First-principles data

* one added water molecule (whole or as two hydroxyls) in amorphous In-Ga oxide (In:Ga = 1:1): HISS (remark: a learned potential made the glass; not checked against measurements, and a related check on crystals missed) standard deviation over sites beside voids of the energy as two hydroxyls less that as the whole molecule 0.27 eV
* one added water molecule (whole or as two hydroxyls) in amorphous In-Zn oxide (In:Zn = 1:3): DD-PBE0 (remark: a learned potential made the glass; not checked against measurements, and a related check on crystals missed; the sites that gave a value needn't be typical) standard deviation over sites beside voids of the energy as two hydroxyls less that as the whole molecule 0.24 eV
* one extra H2O molecule (intact or dissociated into two OH groups) in amorphous In-Ga-Zn-O (In:Ga:Zn = 2:3:1): DFT-HSE06 (remark: a learned potential made the glass; not checked against measurements, and a related check on crystals missed) standard deviation over sites beside voids of the energy as two hydroxyls less that as the whole molecule 0.34 eV
* one extra H2O molecule (intact or dissociated into two OH groups) in amorphous In-Ga-Zn-O (In:Ga:Zn = 2:1:2): HISS (remark: a learned potential made the glass; not checked against measurements, and a related check on crystals missed) standard deviation over sites beside voids of the energy as two hydroxyls less that as the whole molecule 0.39 eV
* one added water molecule (whole or as two hydroxyls) in amorphous In-Ga oxide (In:Ga = 1:2): DFT-HSE06 (remark: a learned potential made the glass; not checked against measurements, and a related check on crystals missed) standard deviation over sites beside voids of the energy as two hydroxyls less that as the whole molecule 0.52 eV
* one extra H2O molecule (intact or dissociated into two OH groups) in a-InGaZnO4 (cooling rate 270 K/ps): DD-PBE0 (remark: a learned potential made the glass; not checked against measurements, and a related check on crystals missed) standard deviation over sites beside voids of the energy as two hydroxyls less that as the whole molecule 0.43 eV
* one extra H2O molecule (intact or dissociated into two OH groups) in amorphous In-Ga-Zn-O (In:Ga:Zn = 3:1:1): DFT-r2SCAN (remark: a learned potential made the glass; not checked against measurements, and a related check on crystals missed) standard deviation over sites beside voids of the energy as two hydroxyls less that as the whole molecule 0.29 eV
* one added water molecule (whole or as two hydroxyls) in amorphous In-Ga-Zn oxide (In:Ga:Zn = 1:2:1): DD-PBE0 (remark: a learned potential made the glass; not checked against measurements, and a related check on crystals missed) standard deviation over sites beside voids of the energy as two hydroxyls less that as the whole molecule 0.25 eV
* one extra H2O molecule (intact or dissociated into two OH groups) in amorphous In-Ga-Zn-O (In:Ga:Zn = 4:2:3): DFT-HSE06 (remark: a learned potential made the glass; not checked against measurements, and a related check on crystals missed) standard deviation over sites beside voids of the energy as two hydroxyls less that as the whole molecule 0.28 eV